Computed values

Co in an interstitial position (Coᵢ) in monoclinic hafnia (charge +1, spin 1, about Ci symmetry, nucleus: O with 4 Hf at 2.16 to 2.26 Å, 3.1 Å from the atom with the most spin, mean of 2 alike) was studied in PBEsol on HSE06 geometries, where its a_iso(¹⁷O) equals 0.63 MHz, its oxygen-17 anisotropic hyperfine constant b, defined by A∥ = a + 2b equals -0.29 MHz, its ¹⁷O NQCC equals -0.50 MHz and its Voronoi spin population of the atom equals -0.003 electrons.
Within r2SCAN+rVV10 with PBEsol's Born charges and ε∞, rutile TiO2 with 1 Be for Ti and 1 interstitial Be in 8 formula units (lowest arrangement found, stress-free, space group P1, the ideal rutile cell's axes a ≤ b, single domain at 0 K and fixed strain) (remark: this method missed its lab check; the rutile cell is partly reconstructed; the cell is polar, so this may be a frozen ferroelectric's response; undoped rutile TiO2 comes out much too soft) is found to have an average static dielectric constant of 138, an εa(0) of 157, an εb(0) of 195 and a static permittivity parallel to the c axis of 62.7.
A substitutional Ru atom (Ru_C) in diamond (carbon) was studied in DD-RSH-CAM, where its highest stable charge state equals 1 e and its lowest stable defect charge state equals -1 e.
Na at the B position (Na_B) in cubic boron nitride was studied in DFT-HSE06, where its ZPL (e⁻ capture at q = -1) equals 3.50 eV, its E_rel (e⁻ capture at q = -1) equals 0.60 eV, its mean energy of the phonons coupled to electron capture by a center of charge -1 equals 131 meV, its lower bound on the Huang–Rhys factor S for electron capture in charge state -1 equals 4.6, its configuration-coordinate crossing-point barrier for electron capture by the -1 charge state equals 3.47 eV and its emission peak energy for radiative electron capture in charge state -1 equals 2.89 eV.
the reaction SnH(NH₂)(g) + e⁻ → SnH(g) + NH₂⁺(g) + 2e⁻ was studied in B2GP-PLYP-D3(BJ)//ωB97X-D3(BJ) (remark: not checked against measurements), where its 0 K thermochemical threshold energy equals 14.27 eV.
Aniline adsorbed on bare NiAl(110) (0.92 nm² cell) was studied in RPBE//r2SCAN+rVV10 (remark: not checked against measurements), where its E_ads of the molecule (negative = bound) equals -0.01 eV.
As on N's site in wurtzite AlN (space group P63mc) (neutral, 1e20 defects/cm³, averaged over directions) was studied in PBEsol (partly with r2SCAN force constants) + T-matrix and Boltzmann transport (remark: the same calculation in r2SCAN missed its lab check), where its lattice thermal conductivity at 300 K with defect scattering from the mass difference only equals 151 W m-1 K-1 and its lattice thermal conductivity κL at 300 K including only the force-constant perturbation of the defect equals 170 W m-1 K-1.
An O atom (bonded to 2 In, 1 Ga and 1 Zn; 3.97 Å from the defect) at interstitial H (charge -1; as a hydroxyl; nearest metals Ga at 2.5 Å, Zn at 2.5 Å, Ga at 2.9 Å, Zn at 2.9 Å and Zn at 3.2 Å) in low-density a-InGaZnO₄ (ρ = 4.75 g/cm³) was studied in LAK on r2SCAN geometries (remark: such values missed their lab check; a learned potential made the glass; metals trap two of the electrons, and in HSE06 such forms are almost never as stable as charge +1; includes a lasting rearrangement of the glass), where its NQCC C_Q for ¹⁷O equals 3.52 MHz.